Simulation summary

formula, space group, system, theory, remark, ionisation energy I at the semilocal level [eV], electron affinity at the semilocal level [eV], measured
YScBr3, C2/m, "(20-1) facet, against: TiO2", r²SCAN+rVV10, -, 4.18, 3.44, -
Ba3TeS2, P-3m1, (01-12) facet, r²SCAN+rVV10, -, 4.18, 2.37, -
RbDyO2, P6_3/mmc, (0001) facet, r²SCAN, 4f levels left out, 1.55, -2.76, -
CuMg2AlSe4, Pmn2_1, "(110) facet, against: water", r²SCAN+rVV10, -, 5.51, 3.48, -
francium oxide, R-3m, (0001) facet, r²SCAN+rVV10, -, 2.12, 1.07, -
BaSr4O5, R-3m, (10-14) facet, r²SCAN, -, 2.63, -0.80, -
Cs4Zn3As2S2, Cccm, (100) facet, r²SCAN+rVV10, -, 1.71, -0.18, -
rubidium perchlorate, P6_3mc, (10-10) facet, r²SCAN+rVV10, the crystal distorts in a learned potential, 7.71, 1.17, -
trithorium tetranitride, R-3m, (01-15) facet, r²SCAN+rVV10, about 1.2 eV more on a face of like energy, 3.49, 1.76, -
CsLi2NdAs2, P-3m1, (0001) facet, r²SCAN+rVV10, 4f levels left out, 1.20, 0.24, -
MoB6O12, R-3, (3-1-21) facet, r²SCAN+rVV10, a learned potential puts a cut that couldn't be used 0.11 J/m² lower, 8.13, 5.10, -
MnHfO4(AsO4), P2_1/m, (001) facet, r²SCAN+rVV10, -, 8.54, 6.64, -
Cs2LiAlAs2, Ibam, (010) facet, r²SCAN+rVV10, -, 1.57, -0.17, -
RbZnAlF6, Pnma, (011) surface, r²SCAN+rVV10, from the mean of two faces 0.7 eV apart; about 0.4 eV less on a face of like energy, 8.16, 2.32, -
LiMgGaO3, Cmc2_1, (010) facet, r²SCAN+rVV10, -, 6.04, 2.61, -
CsKLi4Se2S, P4/nmm, (001) surface, r²SCAN, -, 1.71, -1.24, -
wurtzite aluminium nitride, P6_3mc, (10-10) facet, r²SCAN, -, 6.19, 1.31, "AlN (P63mc): ionisation energy = 9.5 eV (air-exposed epitaxial film, unchanged after sputter and anneal, synchrotron ARUPS); AlN (wurtzite, P63mc): electron affinity = 1.9 eV (298 K)"
Cd5(SH)S4Cl, Pmn2_1, (100) facet, r²SCAN+rVV10, -, 6.34, 4.53, -
Cs2SiAsP, C2/m, (001) surface, r²SCAN+rVV10, about 0.6 eV less on a face of like energy, 2.05, 0.56, -
titanite-type CaSi2O5, -, (100) facet, r²SCAN+rVV10, -, 7.06, 1.20, -
Ra2LaSbO6, Fm-3m, (100) facet, r²SCAN, -, 4.73, 0.11, -
Rb11SbTe4, I4/m, (211) facet, r²SCAN+rVV10, -, 2.10, 1.18, -
Ba2(PO4)I, P2_1/c, (100) facet, r²SCAN+rVV10, -, 7.44, 2.50, -
SrCa2WO6, R3, "(11-20) surface, against: GaN", r²SCAN, a learned potential puts a cut that couldn't be used 0.24 J/m² lower, 6.73, 2.82, -